{"formula": "ordered GaP0.6As0.4", "sg": "Imm2", "xc": "DFT (r2SCAN)", "lowest zone-center optical phonon frequency (negative if imaginary) [cm^-1]": 74.96, "κl,avg (300 K) [W m-1 K-1]": 36.52, "isotropic average of the lattice thermal conductivity tensor at 300 K in the absence of isotopic disorder [W m-1 K-1]": 37.59}
{"formula": "PtCuW2", "sg": "P4/mmm", "xc": "SOGGA", "lowest zone-center optical phonon frequency (negative if imaginary) [cm^-1]": 111.0}